First-principles data

Q: What does r2SCAN+rVV10 give for a polar o-phase (Pca21) ZrO<sub>2</sub> (011) film with 8 layers of metal ions and vacuum on both sides (polar axis [001], no adsorbates) (remark: the same calculation in HSE06 missed its lab check; it may have no barrier to the lower form; only metastable; the k-mesh can miss a band edge)?
A: The ionisation energy from the bulk band edge (polarisation's positive face) is 5.34 eV and the depth of the bulk valence band maximum below the vacuum level of the negative polar face is 7.05 eV.

Q: What does r2SCAN+rVV10 give for a substrate-free Hf<sub>0.5</sub>Zr<sub>0.5</sub>O<sub>2</sub> film 8 cation layers thick, cut parallel to the (011) plane of the antipolar Pbca crystal (6 H<sub>2</sub>O adsorbed on each side of the slab per 73 Å² cell, Hf and Zr on alternating planes, indexed to a 10.0 × 5.2 × 5.1 Å bulk cell) (remark: the same calculation in HSE06 missed its lab check; some molecules are loosely bound and turn easily; sensitive to the arrangement of H; the k-mesh can miss a band edge)?
A: The ionization energy (IE) from the bulk VBM to the higher of the two faces' vacuum levels is 6.13 eV and the ionisation potential from the bulk valence band maximum at the lower-vacuum-level face is 6.01 eV.